Calculated properties

CaAs2O6 (C2/c) was studied in r2SCAN, where its distance to the next valence band equals 0.46 eV.
Fe(SeO4)F (C2/c) was studied in HSE06, where its calculated least direct gap equals 3.94 eV.
Within r2SCAN, KRhHF6 (P1) is found to have a site moments (Rh) of 0.55 μB.
tetragonal V3PdAu (I4mm, tetragonal) was studied in r2SCAN, where its field gradient Vzz (Pd) equals -5.40 ×10²¹ V/m², its field gradient's asymmetry (Pd) equals 0.04, its quadrupole coupling size (Pd) equals 86.2 MHz and its highest NQR line (Pd) equals 25.9 MHz.
Within r2SCAN, LaY2Rh (Cmcm) is found to have a field gradient Vzz (La) of -3.42 ×10²¹ V/m², a field gradient's asymmetry (La) of 0.46, a quadrupole coupling size (La) of 17.0 MHz, a highest NQR line (La) of 3.57 MHz, a field gradient Vzz (Y) of 2.11 ×10²¹ V/m² and a field gradient's asymmetry (Y) of 0.27.
Within r2SCAN, tetragonal Tb2MgGe2 (P4/mbm, tetragonal) is found to have a bulk modulus of 79 GPa.
monoclinic Sc5SbTe5 (C2/m, monoclinic) was studied in r2SCAN+rVV10, where its colour CIELAB (L*) equals 66, its colour CIELAB (a*) equals -3, its colour CIELAB (b*) equals -3 and its colour CIELAB (C*) equals 4.
Within r2SCAN, monoclinic MgAg6Zn3 (P2_1/m, monoclinic) is found to have a states at the Fermi level per eV per atom of its element (Ag 4d) of 0.037 and a states at the Fermi level per eV per atom of its element (Zn 3d) of 0.005.
monoclinic GeSi (P2_1, monoclinic) was studied in r2SCAN, where its electrons per atom (filled shells, Ge 4s) equals 1.3, its band centre from the valence band top (filled shells, Ge 4s) equals -9.33 eV, its electrons per atom (filled shells, Ge 4p) equals 2.8, its band centre from the valence band top (filled shells, Ge 4p) equals -3.68 eV, its electrons per atom (filled shells, Si 3p) equals 2.7 and its band centre from the valence band top (filled shells, Si 3p) equals -3.88 eV.
Bi2Ge2S5 (P-3m1) was studied in r2SCAN+rVV10, where its distance to the next valence band equals 0.51 eV.
Within r2SCAN, Yb2(C2O4)(HPO3)2·4H2O (P-1) is found to have a nearest neighbours (H–O) of 0.97 Å, a nearest neighbours (C–O) of 1.25 Å, a nearest neighbours (H–P) of 1.39 Å, a nearest neighbours (P–O) of 1.52 Å and a nearest neighbours (Yb–O) of 2.25 Å.
Within r2SCAN+rVV10, orthorhombic La3CoTe (Pnma, orthorhombic) is found to have a field gradient Vzz (Co) of 16.3 ×10²¹ V/m², a field gradient's asymmetry (Co) of 0.30, a quadrupole coupling size (Co) of 166 MHz, a highest NQR line (Co) of 35.2 MHz, a field gradient Vzz (Te) of 4.51 ×10²¹ V/m² and a field gradient's asymmetry (Te) of 0.24.
Within r2SCAN+rVV10, monoclinic Rb2UPuSe4 (P2/m, monoclinic) is found to have a sizes of spin moments (with spin-orbit coupling, U) of 2.44 μB, a sizes of spin moments (with spin-orbit coupling, Pu) of 4.79 μB and a net spin moment (with spin-orbit coupling) of 7.75 μB per formula unit.
tetragonal ZnGa2Te4 (I-42m, tetragonal) was studied in r2SCAN shifted to the HSE06 gap + spin-orbit coupling, where its calculated onset above band gap equals 0.26 eV, its onset of direct absorption at 10 per μm equals 2.26 eV, its direct absorption at 589 nm equals 6.0 per μm and its efficiency of an ideal solar cell 0.5 μm thick by direct absorption equals 25.0 %.
Within r2SCAN+rVV10, rhombohedral LaGaTe2 (R-3m, rhombohedral) is found to have a shear modulus of 20.3 GPa, a Young's modulus of 50.4 GPa, a Poisson ratio of 0.24, a density of 5.68 g/cm³, a hydrostatic bulk modulus of 32.2 GPa and a universal anisotropy index of 1.9.
BaCa5Au6 (P2/m) was studied in r2SCAN, where its volume equals 25 Å³ per atom.